DFT results

r²SCAN run on Au1 Ba1 Cu2 Pt2 (Cccm) finished: DOS within ~0.4 eV of EF = 0.365 states/eV per atom, Voigt–Reuss–Hill shear modulus = 40.43 GPa, Young's modulus (Voigt–Reuss–Hill average) = 108.4 GPa, formation energy referenced to the P6/mmm phases of BaPt₂Au₃ and BaPt₂Cu₃ = -10.93 meV/atom, isotropic Poisson ratio (VRH) = 0.341, aggregate compressional wave velocity VP = 3.666 km s⁻¹
MVS run on WPdNi4 (F-43m), neutral Ni-on-Pd antisite, 24-atom cell finished: DOS within ~0.4 eV of EF = 0.820 states/eV per atom
vdW-DF2 run on Al4 Cu1 Ni3 (Im3̄m) finished: DOS within ~0.4 eV of EF = 0.334 states/eV per atom
r²SCAN run on B1 Rh3 Sn1 (I4/mcm), point defect Ga_{Sn}, site fraction 1/6 finished: DOS within ~0.4 eV of EF = 0.493 states/eV per atom
r²SCAN run on LaRhSn2 (C2/m) finished: DOS within ~0.4 eV of EF = 0.452 states/eV per atom
PBEsol run on Ge4 La2 Ni3 Pt1 (C222), point defect As_{Ge} (site 1 of 3), site fraction 1/12 finished: DOS within ~0.4 eV of EF = 0.608 states/eV per atom
PBEsol run on C3 Ge1 Si8 (Pmm2), point defect Ge_{C}⁰ (next to 1 C), supercell of 24 atoms finished: DOS within ~0.4 eV of EF = 0.126 states/eV per atom
r²SCAN run on Co3Ni3Cu4 (P3m1), Zn substituting for Ni (next to 6 Co and 6 Ni), 16.7% Zn finished: DOS within ~0.4 eV of EF = 0.683 states/eV per atom, total magnetization of the cell = 13.32 Bohr magnetons, highest spin magnetic moment among all atomic sites = 1.986 Bohr magnetons
r2SCAN+SOC run on In1 Mg7 (C2/m), point defect In_{Mg}⁰ (next to 2 In and 10 Mg), supercell of 32 atoms finished: DOS within ~0.4 eV of EF = 0.383 states/eV per atom
r²SCAN run on In1 Mn3 Ti5 (Imm2) finished: DOS within ~0.4 eV of EF = 0.862 states/eV per atom
HSE06 run on Ti2VMo5N4 (Pmm2), neutral Mo vacancy (site 1 of 5), 24-atom cell finished: DOS within ~0.4 eV of EF = 0.398 states/eV per atom
r²SCAN run on La2Pt3NiSi4 (P-4m2), neutral Pt vacancy (4-fold site), 30-atom cell finished: DOS within ~0.4 eV of EF = 0.488 states/eV per atom
LDA run on Cu2 La3 Zn7 (C2/m) finished: DOS within ~0.4 eV of EF = 0.622 states/eV per atom
HSE03 run on Ag3 Sc1 Zn8 (P3m1) finished: DOS within ~0.4 eV of EF = 0.308 states/eV per atom
PBEsol run on Pd1 Y1 Zn1 (P6̄2m) finished: DOS within ~0.4 eV of EF = 0.649 states/eV per atom
GAM run on Ge1 Pt2 (P31m), point defect Zn_{Ge} (site 1 of 2), site fraction 1/18 finished: DOS within ~0.4 eV of EF = 0.270 states/eV per atom
r2SCAN+D3(BJ) run on Pt3TeSSe4 (P3m1), Bi substituting for Se (site 4 of 4), 1 in 16 finished: DOS within ~0.4 eV of EF = 0.255 states/eV per atom
r²SCAN run on Na3N (Pm-3m), O substituting for N, 1 in 8 finished: DOS within ~0.4 eV of EF = 0.160 states/eV per atom
PBEsol run on In6 Pd5 (C2/m) finished: DOS within ~0.4 eV of EF = 0.349 states/eV per atom
r2SCAN+SOC run on V6IrGe (Pm-3), Al substituting for Ge, 1 in 4 finished: DOS within ~0.4 eV of EF = 0.921 states/eV per atom
r²SCAN run on ordered Sn₀.₄₃₇₅Ge₀.₁₂₅Si₀.₄₃₇₅ (P2), point defect Sn_{Ge}⁰, supercell of 32 atoms finished: DOS within ~0.4 eV of EF = 0.032 states/eV per atom
r²SCAN run on Pd1 Pt6 Ru1 (P4/mmm), point defect V_{Pt}⁰ (next to 2 Pd, 8 Pt and 2 Ru), supercell of 32 atoms finished: DOS within ~0.4 eV of EF = 1.313 states/eV per atom
BEEF-vdW run on B1 Ca1 Ru2 Si2 (P4/mmm) finished: DOS within ~0.4 eV of EF = 0.340 states/eV per atom
r²SCAN run on Ba1 Cu1 Ni1 O5 Y1 (P4mm), point defect V_{Y}⁰, supercell of 36 atoms finished: DOS within ~0.4 eV of EF = 0.332 states/eV per atom